First-principles data

According to WC, the (100) surface of La3CoBi in I4/mcm (3.7 Å film) (remark: doubtful) has an electronic DOS in a window of about ±0.2 eV centered on the Fermi energy of 0.514 states/eV per atom.
At the DFT-PBEsol level, RhNiF$_6$(10$\bar{1}$0) surface in No. 148 (4.3 Å film) shows an electronic DOS in a window of about ±0.2 eV centered on the Fermi energy of 0.653 states/eV per atom, a spin polarisation near the Fermi level of -91.30 % and a largest local spin magnetic moment μ$_{spin}$ of 1.776 μB.
According to r²SCAN+SOC, GaRh$_3$ in No. 221 has an electronic DOS in a window of about ±0.2 eV centered on the Fermi energy of 1.022 states/eV per atom and a mean carrier speed at the Fermi energy of 2.997 10⁵ m/s.
At the DFT-PBEsol level, Zn$_2$Zr$_3$Sc$_2$(11$\bar{2}$0) surface in No. 160 (7.2 Å film) shows an electronic DOS in a window of about ±0.2 eV centered on the Fermi energy of 1.270 states/eV per atom.
At the DFT-HSE06 level, the (10-10) surface of RuCoCu in P-3m1 (4.5 Å film) (remark: doubtful: the run may have ended in a false, metastable or unconverged electronic or spin state) shows an electronic DOS in a window of about ±0.2 eV centered on the Fermi energy of 0.415 states/eV per atom and a spin polarisation near the Fermi level of -12.10 %.
At the DFT (LDA) level, AgCa$_5$(110) surface in No. 123 (10.6 Å film) (remark: doubtful) shows an electronic DOS in a window of about ±0.2 eV centered on the Fermi energy of 0.990 states/eV per atom.
At the DFT-HSE06 level, the (010) surface of FePt3Cu2 in Cmmm (17.5 Å film) shows an electronic DOS in a window of about ±0.2 eV centered on the Fermi energy of 0.262 states/eV per atom, a spin polarisation near the Fermi level of -18.00 % and a largest local spin magnetic moment μ$_{spin}$ of 3.824 μB.
At the DFT-PBEsol level, AgPd$_2$Sc$_2$(100) surface in No. 127 (14.7 Å film) (remark: doubtful) shows an electronic DOS in a window of about ±0.2 eV centered on the Fermi energy of 0.778 states/eV per atom.
According to EV93, a (010) film of CaIr2B2 (about 9 Å thick) has an electronic DOS in a window of about ±0.2 eV centered on the Fermi energy of 0.390 states/eV per atom.
At the DFT-HSE06 level, Bi$_2$SbTe(11$\bar{2}$0) surface in No. 166 (13.8 Å film) (remark: doubtful) shows an electronic DOS in a window of about ±0.2 eV centered on the Fermi energy of 0.226 states/eV per atom.
According to DFT-r2SCAN, TaZr$_4$C$_4$(100) surface in No. 87 (10.9 Å film) has an electronic DOS in a window of about ±0.2 eV centered on the Fermi energy of 0.451 states/eV per atom.
At the DFT (LDA) level, the (100) surface of NbRh5 in Cmmm (3.8 Å film) shows an electronic DOS in a window of about ±0.2 eV centered on the Fermi energy of 1.885 states/eV per atom.